Computed values

orthorhombic Pb2YGe (010) surface (space group Cmcm, #63)
functional: LDA
γ_surf: 0.48 J/m2

CrRhO3 (space group R-3), (0001) surface
functional: r2SCAN+U
γ_surf: 1.67 J/m2

rhombohedral LiSbTe2 (10-14) surface (space group R-3m, #166)
functional: r²SCAN
γ_surf: 0.20 J/m2

triclinic InIrSi3P4 (11-1) surface (space group P1, #1)
functional: r²SCAN
remark: may be polar
γ_surf: 1.25 J/m2

monoclinic Mg2SrBa5Si4O16 (010) surface (space group P2, #3)
functional: r²SCAN
γ_surf: 0.94 J/m2

monoclinic magnesium pyrovanadate (31-1) surface (space group C2/m, #12)
functional: r²SCAN
γ_surf: 0.72 J/m2

tetragonal Al4Cu9Sr (213) surface (space group I4/mcm, #140)
functional: r²SCAN
γ_surf: 1.54 J/m2

trigonal Ta2MgSrBa2O9 (01-12) surface (space group P-3m1, #164)
functional: r²SCAN
γ_surf: 1.05 J/m2

rhombohedral Pd2Cs3 (0001) surface (space group R-3, #148)
functional: r²SCAN
γ_surf: 0.13 J/m2

tetragonal SnInPdRhBa (101) surface (space group P4/nmm, #129)
functional: r²SCAN
γ_surf: 0.89 J/m2

rhombohedral CdAgBr3 (0001) surface (space group R-3, #148)
functional: r²SCAN
γ_surf: 0.02 J/m2

cubic Be7C2N2 (211) surface (space group Fd-3m, #227)
functional: r²SCAN
γ_surf: 2.80 J/m2